{"compound": "Ta3Co3GaSiAs", "space_group": "C2221", "method": "DD-r2SCANH with spin-orbit coupling", "computed bandgap energy [eV]": 1.31}
{"compound": "CaCdF4", "space_group": "P-3m1", "method": "r2SCAN", "computed bandgap energy [eV]": 4.33}
{"compound": "Na(HNO3)3(NO3)", "space_group": "R3", "method": "HSE06", "computed bandgap energy [eV]": 5.27}
{"compound": "Li6BaCa3P2N8", "space_group": "P21/c", "method": "HSE06", "computed bandgap energy [eV]": 2.52}
{"compound": "TiTa2V2O10", "space_group": "P-421m", "method": "HSE06", "computed bandgap energy [eV]": 2.56}
{"compound": "TaAu2", "space_group": "Cmcm", "method": "r2SCAN", "computed bandgap energy [eV]": 0.00}
{"compound": "CsHf2N3", "space_group": "Cmc21", "method": "HSE06", "computed bandgap energy [eV]": 3.14}
{"compound": "HgAl2GeAs4", "space_group": "I-42m", "method": "G0W0 with spin-orbit coupling", "computed bandgap energy [eV]": 1.32}
{"compound": "Ag8Cd3MnSn4Te12S4", "space_group": "Pm", "method": "HSE06", "computed bandgap energy [eV]": 0.70}
{"compound": "Sr2ScTaO6", "space_group": "P21/c", "method": "HSE06", "computed bandgap energy [eV]": 5.12}
{"compound": "BiTeOF7", "space_group": "P-1", "method": "HSE06", "computed bandgap energy [eV]": 5.52}
{"compound": "Mg2TiSnO6", "space_group": "R3", "method": "r2SCAN", "computed bandgap energy [eV]": 3.73}
{"compound": "KNb13O33", "space_group": "Pmmm", "method": "HSE06", "computed bandgap energy [eV]": 3.10}
{"compound": "Na15Au(CN2)8", "space_group": "Cm", "system": "no spin", "method": "r2SCAN", "computed bandgap energy [eV]": 2.84}
{"compound": "Sc2GaAlO6", "space_group": "P21/c", "method": "HSE06+D3", "computed bandgap energy [eV]": 6.75}
{"compound": "Ac4Be3O9", "space_group": "Amm2", "method": "HSEsol", "computed bandgap energy [eV]": 4.68}